Calculated properties

At the PBEsol on HSE06 geometries level, Os on Sn's site in rutile SnO2 (space group P42/mnm) (charge +1, spin 3/2, about D2h symmetry, nucleus: Sn with 6 O at 2.05 to 2.13 Å, 3.74 Å from the atom with the most spin, mean of 4 alike) shows a N↑ − N↓ in the atom's Voronoi cell of 0.004 electrons.

According to RPBE//rev-vdW-DF2, CH3CHCHC(CH3)O on η2-CuAl(001) with mixed Al/Cu termination (cell axes ordered b < c < a) (remark: the same calculation in rev-vdW-DF2 missed its lab check on binding energies) has a harmonic-oscillator adsorption free energy at 10 Pa, 200 °C of -0.12 eV, a harmonic-oscillator adsorption free energy at 10 Pa, 300 °C of 0.18 eV and a harmonic-oscillator adsorption free energy at 10 Pa, 400 °C of 0.48 eV.

At the r²SCAN on r²SCAN+rVV10 geometries level, a Cl atom (in C2H6ClSi; bonded to Si) of reacted SiMe2Cl2 (split into C2H6ClSi (on O) and Cl (on Al)) on pristine (0001) facet of α-phase Al2O3 (areal coverage of 0.73 per square nanometer) (remark: other products may be lower) shows an atoms-in-molecules (AIM) charge on Cl in the ground state of -0.77 e, a Bader charge of Cl with the core hole (hole charge included) of 0.01 e and a number of electrons gained by the adsorbate on core-hole formation from Bader analysis, which overestimates the charge transfer of 0.11.

At the r2SCAN level, Ni (nickel) (space group Fm-3m) (tensile loading in the [111] direction, uniaxial stress state) (remark: the same calculation in PBEsol missed its lab check; in PBEsol an instability sets in before the peak) shows an ideal tensile strength σ_ideal at the first Cauchy stress maximum of 36.0 GPa.

According to r2SCAN, V on Zr's site in ZrN (space group Fm-3m) has a partial charge on vanadium from Bader analysis of 1.44 e, a μ(V) of 2.01 Bohr magnetons, a trace of the relaxation volume tensor of -4.1 Å3 and a d_min(V-N) of 2.26 Å.

At the HSE06 (relaxed in HSE06) + transition-state theory with r²SCAN prefactors level, interstitial H in a-InGaZnO4 cooled at a rate of 270 K ps⁻¹ (168-atom supercell, sample 7) (remark: a learned potential made the glass; the activation energy is too high, to judge by measurements) shows a log10 of the diffusion pre-exponential factor D0 in cm²/s, charge state +1, 100 to 400 °C of -0.9.

At the r²SCAN+rVV10 level, a neutral Be atom on In's site in clean InN(0001)-(2×2) surface with In adatoms (surface supercell of 1.30 nm²) (remark: the polar slab has an unscreened field; the reference's carrier lies at the surface, so it depends on that one's depth) shows a mean length of the Be atom's bonds to the host (in the top atomic layer (a site that bears an adatom)) of 1.72 Å, a mean host–Be bond length for substitutional Be at a threefold site in the top atomic layer of 1.73 Å, a d_mean of the Be–host bonds, Be in the 3rd atomic layer of 1.87 Å and a mean length of the Be atom's bonds to the host in the fifth atomic layer of 1.86 Å.

According to r²SCAN+rVV10, a wurtzite Al0.67Sc0.33N(0001) capacitor with short-circuited Mo(110) electrodes (8 cation planes thick, ordered alloy with zigzag chains of the rarer cation, bcc Mo strained to fit the film, abrupt single-domain model, with 1/3 H added for each outermost cation at its top interface, polarized toward the top interface, planes counted from the interface that the polarization points away from) (remark: not checked against measurements) has a plane-resolved DOS at E = EF in cation plane no. 7 of 0.011 per eV per cation and a plane-resolved DOS at E = EF in cation plane no. 8 of 0.047 per eV per cation.

According to ωB97X-D3(BJ), the transition state of the gas-phase protolysis PtH(MeCp)(CH3)2 + H2 → PtH2(MeCp)(CH3) + CH4 (on the singlet surface) has an absolute value of the imaginary frequency of 944 cm^-1, an internuclear distance R(Pt–H) of the additional bond between the two reactant fragments of 1.67 Å, a Pt–H Mayer BO (additional inter-reactant bond) of 0.36 and a sum of Hirshfeld atomic charges Σq over the fragment from reactant 1 of -0.05 e.

At the PBEsol level, MgO in the rock-salt structure with Be occupying 4 of the 16 Mg sites in the cell (one quasi-random cell, (001) film clamped to the lattice of NbN, space group P1, pseudocubic axes a ≤ b, single domain at 0 K and fixed strain) (remark: the same calculation in r2SCAN+rVV10 missed its lab check; the rock-salt cell is far from its ideal form; the film keeps a shear from its dopants' order; r2SCAN+rVV10 misses the rise in permittivity seen in real (Be,Mg)O films) shows a static dielectric constant perpendicular to the film of 8.39, a static k-value in the a direction of 9.45 and a c-axis static κ of 8.38.

At the r²SCAN on r²SCAN+rVV10 geometries level, a Mo atom (bonded to O and 4 Cl, and to O of the surface) of intact adsorbed MoOCl4 on hydroxylated (001) face of anatase-phase TiO2 bearing 4.7 terminal OH groups per square nanometer (areal coverage of 0.78 per square nanometer) (remark: the real surface's full reconstruction is left out) shows an atoms-in-molecules (AIM) charge on Mo in the ground state of 2.43 e.

At the HSE06 ΔSCF on r²SCAN geometries level, an In atom (neighbours O at 2.15, 2.28, 2.29, 2.29 and 2.35 Å; H at 1.73 Å; nearest metal Ga at 3.16 Å; 1.73 Å from the defect) at interstitial H (charge -1; as H on metal; nearest metals In at 1.7 Å, Ga at 2.4 Å, Ga at 2.9 Å, In at 2.9 Å and In at 3.2 Å) in amorphous phase of In-Ga-Zn-O with 3:1:1 cation stoichiometry (remark: not checked against measurements; a learned potential made the glass; usually not the lowest form at this charge; without the cell's charged background, about 0.2 eV higher per unit of positive charge) shows an In 3d core-level binding energy shift relative to the In average in the defect-free film of -0.30 eV.

At the HSE06 level, Ag on Zn's site next to N on O's site in wurtzite ZnO (space group P63mc) (charge +3, spin 1/2, about Cs symmetry, nucleus: Ag with 2 O at 2.00 Å and 1 N at 2.04 Å, part of the defect, 2.04 Å from the atom with the most spin) (remark: transition-metal guests' couplings missed their lab check; the orbital term is left out, and may be large) shows a ¹⁰⁷Ag isotropic hyperfine parameter A_iso of -10.2 MHz and a (A∥ − A_iso)/2 for ¹⁰⁷Ag of 6.40 MHz.

According to r²SCAN+rVV10, (Si, Sn) co-doped monoclinic HfO2 (P21/c) with 6.25% Si and 6.25% Sn on the cation sites (0 GPa, Hf28Si2Sn2O64 quasirandom supercell, single configuration) has an angle between the a and c axes of the monoclinic cell (β) of 98.6 ° and a V per cation of 34.04 Å3.

According to ωB97M-V/SMD//B3LYP-D4, the reaction of H3O⁺(aq) with the low-k SiOCH model cluster Si(CH3)(OH)2-OSiH3 that hydrolyzes the Si–O bond (plus 4 explicit H2O, etchant conc. 1 M, proceeding associatively) (remark: this method missed its lab check; probably too high, as the hydronium must stay beside the bond) has a Gibbs free energy barrier at 25 °C (largest rise from the reactants or any preceding minimum) of 83.1 kJ mol⁻¹, a base-10 logarithm of the per-bond Eyring rate in s⁻¹ at 25 °C and an etchant concentration of 1 mol L⁻¹ of -1.8 and a base-10 logarithm of the second-order rate constant per bond in L/(mol·s) from the Eyring equation at 25 °C and infinite dilution of -1.8.

At the HSE06 on r²SCAN geometries level, a Zn atom (with a share of the trapped electrons; neighbours O at 1.92 and 1.95 Å; nearest metal Zn at 2.48 Å; 1.55 Å from the defect) at an O vacancy (charge 0; the missing O was bonded to 4 Zn; nearest metals Zn at 1.5 Å, Zn at 1.5 Å, Zn at 1.9 Å, Zn at 2.4 Å and Zn at 3.4 Å) in amorphous gallium-zinc oxide (1:5 Ga:Zn) (remark: such values missed their lab check; a learned potential made the glass) shows a C_Q(⁶⁷Zn) of 47.2 MHz and a η (EFG) of 0.22.

At the B3LYP-D4/C-PCM level, the third intermediate along the aqueous OH⁻ etching pathway of silicon nitride, modeled as Si-N bond cleavage in the Si(OH)3-NH2 cluster (2 further explicit waters, etchant at 1 mol/L, associative path; at this point: adduct) shows an internuclear distance of the scissile Si–N bond to the leaving group of 2.075 Å.

At the transition-state theory on rev-vdW-DF2//r²SCAN+rVV10 level, the reaction WF4* → WF3* + F* (further dissociation; following WF6 → WF5* + F* and then WF5* → WF4* + F*; the grafted W is bonded to five Co of the surface) on bare Co(0001) (0.84 nm² cell) (remark: not checked against measurements; a higher saddle may lie on the way) shows a common logarithm of the reaction rate constant over the barrier (s⁻¹) at T = 100 °C of -2.4, a common logarithm of the reaction rate constant over the barrier (s⁻¹) at T = 200 °C of 1.0, a common logarithm of the reaction rate constant over the barrier (s⁻¹) at T = 300 °C of 3.2 and a common logarithm of the reaction rate constant over the barrier (s⁻¹) at T = 400 °C of 4.8.

At the transition-state theory with Eckart tunneling on PW6B95-D3(BJ)//ωB97X-D3(BJ) level, the gas-phase insertion SiH2Cl2 + GeH2 → GeH3SiHCl2 (remark: the same calculation in ωB97M-V missed its lab check on rates; a lower saddle may exist; overstated, as the saddle lies below the reactants; may be far slower at low pressure) shows a log10(k∞/cm³ molecule⁻¹ s⁻¹) at 100 °C of -11.1, a log10(k∞/cm³ molecule⁻¹ s⁻¹) at 200 °C of -11.6, a log10(k∞/cm³ molecule⁻¹ s⁻¹) at 300 °C of -11.9 and a log10(k∞/cm³ molecule⁻¹ s⁻¹) at 400 °C of -12.1.

According to r²SCAN+rVV10, the removal of one surface atom as NH3(g) on β-Si3N4(10-10) with 4.5 NH2 and 4.5 NH per nm², after adsorbing 1.5 HCl per nm² (cell area 1.32 nm²) (remark: not checked against measurements; an upper bound) has a lowest removal energy found among the sites, with any ligands supplied by the surface of 0.89 eV.

At the HSE06 ΔSCF on r²SCAN+rVV10 geometries level, a surface In atom (bonded to 5 O, and to Cl of the adsorbate; 1.1 Å below the adsorbate-free surface's top heavy atom; one of 3 alike) beside reacted ZrCl4 (split into Cl3Zr (on In and O) and Cl (on In)) on uncovered (111) face of In2O3 in its bixbyite form (areal coverage of 0.56 per square nanometer) (remark: its lab check passed, but had no case like this; its calibration, in a metal, may not carry over; other products may be lower) shows an In 3d5/2 BE (vs. E_vac of the adsorbate-free surface, one-point calibration to experiment) of 449.85 eV.

According to HSE06 on r²SCAN geometries, a Ga atom (bonded to 4 O; 2.84 Å from the defect) at interstitial H (charge -1; as H on metal; nearest metals Ga at 1.6 Å, Ga at 1.8 Å, Ga at 2.8 Å, In at 3.0 Å and Ga at 3.2 Å) in amorphous phase of In-Ga-Zn-O with 1:2:1 cation stoichiometry (remark: such values missed their lab check; a learned potential made the glass; usually not the lowest form at this charge) has a gallium-71 quadrupolar coupling C_Q of -18.4 MHz.

At the rev-vdW-DF2//r²SCAN+rVV10 level, EtOH adsorbed on fluorinated bixbyite Y2O3(111), with 9.3 F per nm² (non-dissociative adsorption, θ = 0.52 nm⁻²) (remark: not checked against measurements; one of several forms of this termination) shows a ΔE_ads (negative means binding) of -0.92 eV.

At the level of a mean-field microkinetic model on optB88-vdW//rev-vdW-DF2 (worse than guessing on published processes), thermal ALD of CuAl2 on Al/Cu-terminated θ-CuAl2(101) from [Cu(iPr-amd)]2, then Al(CH3)3, then H2 (doses: 10 Pa for 2 s then 100 Pa for 10 s then 100 Pa for 10 s, with 5 s purges, iPr-amd: N,N'-diisopropylacetamidinate) (remark: this model missed its lab check; growth from the precursor alone may be false; the precursor already loosens a ligand as it lands; the model has no sink for the precursor's carbon, so any that stays limits growth; saturation is unsure, as dense layers rebuild the surface; unlimited, CVD-like growth from an endless supply of gas, off the film's composition, with solid C favoured; the amount may depend on the film's assumed reach) shows a net Al GPC at 400 °C of 7.0 atoms/nm² and a net Cu GPC at 400 °C of 7.6 atoms/nm².

According to RPBE on r²SCAN+rVV10 geometries, a shorted capacitor of polar (Pca21) Hf0.5Zr0.5O2 (111) between Pt(111) electrodes (6 cation planes thick, ordered alloy, fcc Pt strained to fit the film, abrupt single-domain model, polarization counted from cubic fluorite, with 1/2 H added for each outermost cation at its top interface, polarized away from the top interface) (remark: not checked against measurements; an electrode reconstructed in the reference capacitor; includes any change in the interface's reconstruction) has an energy of H addition to the stoichiometric interface, relative to H2 at 0 K, uncorrected of 0.05 eV per H added.

According to r²SCAN+rVV10, the etch step (*Ge)2(*GeH)Ge• + PF5(g) → (*Ge)2(*GeH)GeF + PF4(g) (the dangling bond taking F from PF5) on Ge(100)-(2×1), with one H on each dimer atom (1.28 nm² cell) (remark: its k-points omit Γ, so the gap may be too wide) has a vacuum-referenced highest occupied eigenvalue of the slab prior to the step of -4.93 eV and a vacuum-aligned LUMO level of the starting slab of -4.18 eV.

At the r²SCAN+rVV10//rev-vdW-DF2 level, OCCH2CC(O)O adsorbed on the Ir (100) facet (remark: the same calculation in rev-vdW-DF2 missed its lab check) shows a reaction energy to form it from the gases H2O, CH4 and H2 of 4.90 eV.

According to PBEsol, the band of the C-H stretch of CH bonded to two C (4 modes per cell) at the reacting site after the step Si-H* + CoCp2 → Si-C5H5* + CoH(C5H5) on H-terminated Si(100)-(2×1) (one H per dimer atom) (simulation cell of 1.2 nm²) (remark: not checked against measurements; the product may have lower forms; rough, from few k-points) has an IR intensity per cell summed over both in-plane directions of 19 km/mol.

According to HSE06, a defect pair of an As-for-Si substitution and a Hf-for-Si substitution in α-quartz silicon(IV) oxide (space group P3221) (charge 0, spin 1/2, about C1 symmetry, nucleus: Si with 4 O at 1.61 to 1.62 Å, 3.11 Å from the atom with the most spin) (remark: this charge is never the stable one; the isotropic part lacks core polarization) has a ²⁹Si A-tensor principal component of least magnitude of -13.9 MHz, a ²⁹Si A-tensor principal component of second-largest magnitude of -14.0 MHz and a ²⁹Si A-tensor eigenvalue of greatest magnitude of -22.4 MHz.

According to LAK on r²SCAN geometries, a Ga atom (bonded to 4 O at 1.82 to 1.87 Å) in amorphous Ga-Zn oxide (Ga:Zn = 2:1) (defect-free, quenched sample 7) (remark: such values missed their lab check; a learned potential made the glass) has a gallium-71 quadrupolar coupling C_Q of -14.5 MHz.

At the r2SCAN level, antipolar orthorhombic (Pbca) ZrO2 with Al on 3.12% of the cation sites and Cl on 1.56% of the anion sites (stress-free, one quasi-random Zr31AlO63Cl cell) (remark: not checked against measurements) shows an energy above the polar orthorhombic phase (Pca2_1) of 3.2 meV per formula unit.

At the r2SCAN level, an O atom (bonded to 2 Ga and 1 Zn; 3.19 Å from the defect) at an O vacancy (charge +2; the missing O was bonded to 2 Ga and 1 Zn; nearest metals Ga at 1.7 Å, Ga at 2.3 Å, Zn at 2.5 Å, Ga at 3.4 Å and Zn at 3.7 Å) in amorphous phase of In-Ga-Zn-O with 2:3:1 cation stoichiometry (remark: such values missed their lab check; a learned potential made the glass; includes a lasting rearrangement of the glass) shows a nuclear quadrupole coupling constant C_Q of ¹⁷O of 5.83 MHz and a η (EFG) of 0.78.